Calculated properties

According to r2SCAN + Kubo-Greenwood on PBEsol geometries, amorphous W65C35 (melt-quenched, atoms at rest) (remark: this method missed its lab check on glasses; some light atoms bonded to each other; a learned potential made the glass) has a resistivity at 0 K of 154 micro-ohm cm.
According to PBEsol + Kubo-Greenwood, randomly located oxygen interstitial defects (O_i) in NiSi₂ (space group Fm-3m) (12.1 per 100 lattice sites, atoms at rest, averaged over directions) (remark: not checked against measurements; many defects may have changed form on relaxing; not fully relaxed) has an electrical resistivity in the T → 0 limit of 212 micro-ohm cm and a concentration-normalised residual resistivity of the defects of 18 μΩ cm per % of sites.
At the LDA + Kubo-Greenwood on PBEsol geometries level, randomly distributed substitutional Cl on Ru sites in RuAl (space group Pm-3m) (6.1 per 100 lattice sites, or 12% of the Ru sites, atoms at rest, averaged over directions) (remark: not checked against measurements; many defects may have changed form on relaxing) shows an electrical resistivity in the T → 0 limit of 127 micro-ohm cm and a concentration-normalised residual resistivity of the defects of 21 μΩ cm per % of sites.
At the LDA + Kubo-Greenwood on PBEsol geometries level, randomly located oxygen interstitial defects (O_i) in Cu (space group Fm-3m) (5.8 per 100 lattice sites, atoms at rest, averaged over directions) (remark: not checked against measurements) shows an electrical resistivity in the T → 0 limit of 38.7 micro-ohm cm and a concentration-normalised residual resistivity of the defects of 6.7 μΩ cm per % of sites.
At the PBEsol + Kubo-Greenwood level, randomly distributed substitutional Al on Ru sites in Ru (space group P6₃/mmc) (6.2 per 100 lattice sites, atoms at rest, averaged over directions) (remark: not checked against measurements) shows an electrical resistivity in the T → 0 limit of 43.0 micro-ohm cm and a concentration-normalised residual resistivity of the defects of 6.9 μΩ cm per % of sites.
According to r2SCAN + Kubo-Greenwood on PBEsol geometries, randomly distributed substitutional B on Si sites in WSi₂ (space group I4/mmm) (5.8 per 100 lattice sites, or 9% of the Si sites, atoms at rest, averaged over directions) (remark: not checked against measurements; over 15% unsure, as the sampled cells differ; the extrapolation to zero broadening is over 20% unsure; the host has few or slow carriers, so it may be off severalfold) has an electrical resistivity in the T → 0 limit of 29.0 micro-ohm cm and a concentration-normalised residual resistivity of the defects of 5.0 μΩ cm per % of sites.
According to PBEsol + Kubo-Greenwood, randomly placed Al vacancies in Cu3Al (space group Pmmn) (6.2 per 100 lattice sites, or 25% of the Al sites, atoms at rest, averaged over directions) (remark: not checked against measurements) has an electrical resistivity in the T → 0 limit of 19.6 micro-ohm cm and a concentration-normalised residual resistivity of the defects of 3.1 μΩ cm per % of sites.
According to LDA + Kubo-Greenwood on PBEsol geometries, a random distribution of platinum vacancies in PtSi (space group Pnma) (6.0 per 100 lattice sites, or 12% of the Pt sites, atoms at rest, averaged over directions) (remark: not checked against measurements; the perfect host distorts too; part may come from the host's own distortion) has an electrical resistivity in the T → 0 limit of 139 micro-ohm cm and a concentration-normalised residual resistivity of the defects of 23 μΩ cm per % of sites.
According to r2SCAN + Kubo-Greenwood on PBEsol geometries, randomly distributed substitutional P on Al sites in Al (space group Fm-3m) (2.9 per 100 lattice sites, atoms at rest, averaged over directions) (remark: not checked against measurements) has an electrical resistivity in the T → 0 limit of 6.7 micro-ohm cm and a concentration-normalised residual resistivity of the defects of 2.3 μΩ cm per % of sites.
According to PBEsol + Kubo-Greenwood, randomly distributed substitutional Lu on Al sites in Al₂Lu (space group Fd-3m) (5.9 per 100 lattice sites, or 9% of the Al sites, atoms at rest, averaged over directions) (remark: not checked against measurements) has an electrical resistivity in the T → 0 limit of 125 micro-ohm cm and a concentration-normalised residual resistivity of the defects of 21 μΩ cm per % of sites.
At the r2SCAN + Kubo-Greenwood on PBEsol geometries level, randomly placed Ta atoms on Si sites in TaSi2 (space group P6222) (3.2 per 100 lattice sites, or 5% of the Si sites, atoms at rest, averaged over directions) (remark: not checked against measurements) shows an electrical resistivity in the T → 0 limit of 112 micro-ohm cm and a concentration-normalised residual resistivity of the defects of 35 μΩ cm per % of sites.
According to LDA + Kubo-Greenwood on PBEsol geometries, antisite disorder in RhAl (space group Pm-3m) (long-range order parameter 0.91, where 1 is ordered and 0 random, atoms at rest, averaged over directions) (remark: not checked against measurements) has an electrical resistivity in the T → 0 limit of 157 micro-ohm cm.
According to LDA + Kubo-Greenwood on PBEsol geometries, chemical (antisite) disorder in RhSi (space group P2₁3) (long-range order parameter 0.75, where 1 is ordered and 0 random, atoms at rest, averaged over directions) (remark: not checked against measurements; the true value may be far higher, owing to localization; may be somewhat high, as the method gives the perfect crystal a resistivity too; the host has few or slow carriers, so it may be off severalfold; the lattice partly rebuilt itself on relaxing; not fully relaxed) has an electrical resistivity in the T → 0 limit of 311 micro-ohm cm.
According to LDA + Kubo-Greenwood on PBEsol geometries, randomly distributed substitutional Si on Ta sites in TaN (space group Fm-3m) (2.9 per 100 lattice sites, or 6% of the Ta sites, atoms at rest, averaged over directions) (remark: not checked against measurements; may be somewhat high, as the method gives the perfect crystal a resistivity too; the perfect host distorts too; part may come from the host's own distortion) has an electrical resistivity in the T → 0 limit of 59.0 micro-ohm cm and a concentration-normalised residual resistivity of the defects of 20 μΩ cm per % of sites.
At the LDA + Kubo-Greenwood on PBEsol geometries level, randomly placed Ca atoms on Al sites in Al2Ca (space group Fd-3m) (5.9 per 100 lattice sites, or 9% of the Al sites, atoms at rest, averaged over directions) (remark: not checked against measurements) shows an electrical resistivity in the T → 0 limit of 70.3 micro-ohm cm and a concentration-normalised residual resistivity of the defects of 12 μΩ cm per % of sites.
At the r2SCAN + Kubo-Greenwood on PBEsol geometries level, amorphous Ni3Si (melt-quenched, atoms at rest) (remark: this method missed its lab check on glasses; one sample is partly crystalline; a learned potential made the glass) shows a resistivity at 0 K of 90.2 micro-ohm cm.